aqueous cleavage of the Si-H bond of Si(OSiH3)3-H (a cluster model of silicon's native oxide) by HF2⁻ with NH4⁺, 3 additional explicit water molecules, 1 M preassociated etchant, associative pathway by ωB97M-V/C-PCM//B3LYP-D4 (remark: this method missed its lab check; the change with temperature is unreliable) => log₁₀(k$_{TST}$/s⁻¹) per bond (80 °C, [preassociated etchant] = 1 M) -1.2